Computed values

uncovered W(110) compared with a SiOCH surrogate, methylated amorphous SiO2 carrying 2.8 Si-bound CH3 and 1.4 OH per nm², initial uptake of tetrakis(dimethylamido)hafnium after the inhibitor (dimethylamino)trimethylsilane (100 Pa; a full layer wherever it stays), partial pressure of the precursor: 10 Pa / transition-state theory on optB88-vdW//r²SCAN+rVV10 (no better than guessing on published processes) (remark: r2SCAN+rVV10 missed its lab check on sticking probabilities; first steps on ideal surfaces, not a film's selectivity; one patch of a glass that a learned potential made; the slab may have a lower form; this approach missed its lab check on selectivity; uptake on SiOCH is rough; uptake on W(110) may be too high) / lg of the substrate-to-substrate uptake rate ratio, W(110) divided by SiOCH, T = 150 °C -7.3 / lg of the substrate-to-substrate uptake rate ratio, W(110) divided by SiOCH, T = 250 °C -6.2 / lg of the substrate-to-substrate uptake rate ratio, W(110) divided by SiOCH, T = 350 °C -5.4